HSE06 predicts that substitutional Al on the Zr site neighboring substitutional Ta on the Hf site in ordered Hf0.5Zr0.5O2 (space group Pc) (polar orthorhombic phase, Hf and Zr in alternate (001) planes, charge -1, spin 1/2, about C1 symmetry, nucleus: Zr with 7 O at 2.05 to 2.31 Å, 3.43 Å from the atom with the most spin) has an integrated spin magnetization in the atom's Voronoi volume of 0.006 electrons, a Ns↑ − Ns↓ in the atom's PAW sphere of 0.001 electrons and a d-orbital spin population in the atom's PAW sphere of 0.004 electrons.

r2SCAN on HSE06 geometries gives substitutional S on the O site neighboring substitutional Ti on the Hf site in baddeleyite-type hafnium(IV) oxide (charge -2, spin 1, on the O site with 3 Hf at a mean 2.08 Å, about C1 symmetry, nucleus: Ti with 6 O at 2.16 to 2.31 Å and 1 S at 2.33 Å, part of the defect and with the most spin) an integrated spin magnetization in the atom's Voronoi volume of 1.478 electrons.